Simulation summary

| formula | case | method | remark | μ_anti,max (PAW sphere) [Bohr magnetons] | maximum atomic magnetic moment, absolute value integrated over the PAW sphere [Bohr magnetons] |
|---|---|---|---|---|---|
| single P atom on free-standing 1L h-BN with a four-atom vacancy of one N plus its three first neighbours | where it lands | r²SCAN+rVV10 | bonds of the sheet break open | 0.53 | 0.56 |